Simulation summary

formula & symmetry & system & functional & remark & result & lab value \\
\hline
orthorhombic BeCd$_{3}$SeTe$_{3}$ & Amm2, No. 38 & - & LAK & doubtful: it includes the strain energy of another functional's geometry & formation energy from the elements -0.6 eV atom⁻¹ & - \\
Sr2HfTiSe6 & P4mm & - & SevenNet-0 (machine-learned potential) & - & formation energy from the elements -1.4 eV atom⁻¹ & - \\
monoclinic IrBi2 & C2/m & - & SevenNet-l3i5 (machine-learned potential) & without LO-TO splitting & top zone-centre optical mode 138 cm^-1 & - \\
tetragonal Ca$_{3}$HfTiO$_{7}$ & I4mm, No. 107 & at a pressure of 16 GPa & r²SCAN & - & hole effective mass m$_{h}$* harmonically averaged over directions 1.305 m_e & - \\
cubic Sr$_{6}$N$_{2}$BiP & Fm$\bar{3}$m, No. 225 & - & r²SCAN & - & formation energy from the elements -1.0 eV atom⁻¹ & - \\
trigonal Sr$_{3}$Mg$_{2}$Ag$_{2}$Bi$_{4}$ & P$\bar{3}$m1, No. 164 & (0001)-plane biaxial strain: +1.2% & GGA-PBEsol & - & computed E$_{g}$ 0.0 eV & - \\
tetragonal Zr$_{3}$Ga$_{2}$ & P4/mbm, No. 127 & - & HSE03 & - & near-Fermi-level density of states (DOS, window half-width ≈ 0.2 eV) 0.937 states/eV per atom & - \\
orthorhombic Mo$_{3}$Ni$_{5}$ & Pmm2, No. 25 & - & AM05 & doubtful: it includes the strain energy of another functional's geometry & formation energy from the elements 0.0 eV atom⁻¹ & - \\
triclinic CsRb$_{3}$Cd$_{4}$O$_{2}$Te$_{4}$ & P1, No. 1 & - & SevenNet-l3i5 (machine-learned potential) & - & bulk modulus K 17 GPa & - \\
trigonal BaSnV$_{2}$O$_{8}$ & P$\bar{3}$m1, No. 164 & in the unit cell of BaTiV$_{2}$O$_{8}$ & r²SCAN & - & elastic stiffness coefficient c$_{33}$ 136.1 GPa; elastic stiffness coefficient c$_{44}$ 27.90 GPa; isotropic Poisson ratio (VRH) 0.360; polycrystalline longitudinal sound velocity 5.648 km s⁻¹; shear sound speed (polycrystalline) 2.640 km s⁻¹; Debye temperature (elastic) 354.1 K & - \\
rutile germanium dioxide & P4$_{2}$/mnm, No. 136 & - & rigid-ion Morse (force field) & - & total energy with respect to the C2/m structure -115.2 meV/atom & - \\
orthorhombic Ga$_{3}$AlPAs$_{3}$ & Pmm2, No. 25 & - & r²SCAN & - & computed E$_{g}$ 1.5 eV & - \\
monoclinic C$_{3}$H$_{3}$IN$_{2}$O$_{3}$ & P2$_{1}$/m, No. 11 & at a pressure of 3 GPa & r²SCAN+D3(BJ) & - & lattice parameter a 6.463 angstrom; b 5.944 angstrom; unit-cell edge length c 7.080 angstrom; mass per unit volume 3.074 g/cm³; nearest-neighbor distance averaged over all atoms 1.286 angstrom; shortest H nearest-neighbour distance 1.080 angstrom & - \\
LuCoF5 & C2/c & - & GGA-PBEsol & - & formation energy from the elements -2.9 eV atom⁻¹ & - \\
tetragonal Pt$_{5}$NiP & P4/mmm, No. 123 & - & LDA & - & near-Fermi-level density of states (DOS, window half-width ≈ 0.4 eV) 1.042 states/eV per atom; largest single-site spin moment (m$_{max}$) 0.749 Bohr magnetons & - \\
tetragonal V$_{4}$CrFe$_{3}$ & P4/mmm, No. 123 & - & LDA (VWN) & - & magnetization M 0.1 μB per atom & - \\
orthorhombic Mg$_{2}$NiSe$_{4}$ & Imma, No. 74 & - & BEEF-vdW & - & formation energy from the elements -0.6 eV atom⁻¹ & - \\
orthorhombic CaTiO3 & Pnma & - & HSE & - & computed direct band gap 3.892 eV & smallest direct gap = 3.5 eV (orthorhombic perovskite, Gamma-Gamma, approximate) \\
α-ThSi2-type LaSi2 & I41/amd & - & HSE & - & near-Fermi-level density of states (DOS, window half-width ≈ 0.2 eV) 0.378 states/eV per atom & - \\
tetragonal BeMg$_{4}$Se$_{5}$ & I$\bar{4}$, No. 82 & - & GGA-PBEsol & - & cell volume per atom 24 Å^3/atom & - \\
AuSbSe & C2/m & - & rMGGAC & - & computed E$_{g}$ 0.0 eV & - \\
tetragonal Pb$_{2}$OSe & P4/nmm, No. 129 & - & GGA-PBEsol & without LO-TO splitting & top zone-centre optical mode 412 cm^-1 & - \\
VCo7 & P-6m2 & - & optB86b-vdW & doubtful & magnetization M 0.9 μB per atom & - \\
orthorhombic Na$_{3}$PuO$_{4}$ & Fmmm, No. 69 & +3.6% (001) biaxial strain, out-of-plane dimension fixed & GGA-PBEsol & - & lowest zone-center optical phonon frequency (negative if imaginary) 39.16 cm^-1 & - \\